Simulation summary

Calculations on NaSr₂CdSnBi (P3m1) with r²SCAN+rVV10 yield a ρ_calc of 5.76 g cm⁻³, a decomposition energy (negative if stable) of 64 meV atom⁻¹ and a cohesive energy per atom of 2.78 eV atom⁻¹.
With r2SCAN, we obtain for BaMnTaN₃ (P2₁/c) a ρ_calc of 7.03 g cm⁻³, a decomposition energy (negative if stable) of -9 meV atom⁻¹ and a cohesive energy per atom of 5.72 eV atom⁻¹.